Simulation summary

We ran r²SCAN on tetragonal MgTa2O6 (P42/mnm) and found that its mass density is 7.81 g/cc, its signed distance to the hull of all other phases (positive above) is 6 meV per atom and its cohesive energy is 6.99 eV atom⁻¹.